Computed values

Zn2Al3GaSe8 (R-3m, no. 166)
functional: r2SCAN
bulk modulus: 76 GPa

ZrNbBi (Fmmm, no. 69)
functional: PET-OMat-S (machine-learned potential)
bulk modulus: 100 GPa

TiAl3Co2Cu4 (Amm2, no. 38)
functional: MACE-MPA-0 (machine-learned potential)
bulk modulus: 150 GPa

Al6PAs3Sb2 (Pm, no. 6)
functional: PET-MAD-S 1.6 (machine-learned potential)
bulk modulus: 62 GPa

Ta2CoAl3 (P6_3/mmc, no. 194)
functional: EAM (force field)
remark: doubtful: it relaxed to a cell whose proportions differ from the given one's by over 8%
bulk modulus: 126 GPa

ZrTiSi (I4/mmm, no. 139)
functional: PET-OMAD-S (machine-learned potential)
bulk modulus: 122 GPa

Zn4Cu3Ag (R-3m)
functional: r2SCAN
bulk modulus: 123 GPa

BaAu2Sn (P6_3/mmc, no. 194)
functional: PBEsol
bulk modulus: 52 GPa

Zn5Se3Te2 (R3m, no. 160)
functional: PET-OMat-S+D3(BJ) (machine-learned potential)
bulk modulus: 55 GPa

Ca2ZrSnP3N (Pm, no. 6)
functional: MACE-MPA-0 (machine-learned potential)
bulk modulus: 74 GPa

titanium monosilicide (C2/c, no. 15)
functional: r2SCAN
bulk modulus: 154 GPa

Pd2GeO6 (C2/m, no. 12)
functional: SevenNet-0+D3(BJ) (machine-learned potential)
bulk modulus: 52 GPa